Simulation summary

CaAu8Sn2 [Immm]
functional: r2SCAN meta-GGA
interband ε_2 at 3 eV: 8.3
interband ε_2 at 5 eV: 4.6

RhZr3Hf2 [Cmmm]
functional: r2SCAN meta-GGA
interband ε_2 at 0.5 eV: 91
interband ε_2 at 0.75 eV: 61
interband ε_2 at 1 eV: 47
interband ε_2 at 1.25 eV: 34
interband ε_2 at 1.5 eV: 26
interband ε_2 at 2 eV: 21

MoSc2 [P4/nmm]
functional: r2SCAN meta-GGA
interband ε_2 at 0.5 eV: 85
interband ε_2 at 0.75 eV: 61
interband ε_2 at 1 eV: 43
interband ε_2 at 1.25 eV: 30
interband ε_2 at 1.5 eV: 23
interband ε_2 at 2 eV: 17

NiZr2Hf [Cmcm]
functional: r2SCAN meta-GGA
average QTAIM charge of Hf: 0.64 e
average QTAIM charge of Zr: 0.60 e
average QTAIM charge of Ni: -1.84 e

La8Ge5P [I-4]
functional: r2SCAN meta-GGA
ħω_p: 1.36 eV
r.m.s. Fermi speed: 1.51 ×10⁵ m/s
ρ·λ: 46.6 ×10⁻¹⁶ Ω m²
lowest Drude plasma frequency: 1.14 eV
highest plasma frequency ω_p in any direction: 1.45 eV
ρ × λ (best axis): 40.9 ×10⁻¹⁶ Ω m²

Sc2PO [R-3m]
functional: r2SCAN meta-GGA
principal component of the electric field gradient at the scandium site: 1.18 ×10²¹ V/m²
Sc quadrupolar asymmetry parameter η_Q: 0.00
magnitude of e²qQ/h at the Sc site: 6.28 MHz
highest Sc NQR frequency: 1.35 MHz
principal component of the electric field gradient at the phosphorus site: 0.76 ×10²¹ V/m²
P quadrupolar asymmetry parameter η_Q: 0.00

NpCoRb2O6 [I4/mmm]
functional: r2SCAN+U shifted to the HSE06 gap
calculated optical absorption onset relative to E_g: 0.62 eV
direct absorption onset at α = 10 μm⁻¹: 2.79 eV
α at 589 nm (direct transitions only): 0.00 per μm
ideal solar cell efficiency for a 0.5 μm thick absorber with direct absorption only: 6.7 %

CaFe2SiC [Cmcm]
functional: r2SCAN meta-GGA
11 component of the elastic stiffness tensor in Voigt notation: 143 GPa
12 component of the elastic stiffness tensor in Voigt notation: 64.3 GPa
13 component of the elastic stiffness tensor in Voigt notation: 115 GPa
22 component of the elastic stiffness tensor in Voigt notation: 234 GPa
23 component of the elastic stiffness tensor in Voigt notation: 44.1 GPa
33 component of the elastic stiffness tensor in Voigt notation: 226 GPa